Calculated properties

Formula & System & Theory & pre-recoil average Bader net charge of the molybdenum atoms bonded to it [e] & pre-recoil average Bader net charge of the oxygen atoms bonded to it [e] & pre-recoil average Bader net charge of the sulfur atoms bonded to it [e] \\
\hline
monolayer MoS$_2$ containing O_S substitutional defects at 8.6 nm⁻² & recoil ejection of MoO from the surface, kick along the outward surface normal applied to MoO as a unit, bridging ligands included, 3 Mo-S, 2 Mo-O and 2 O-Mo surface bonds, Mo 1.63 Å beneath the topmost atom, 1.40 nm² supercell, T = 0 K & r²SCAN & 1.37 & -0.95 & -0.53 \\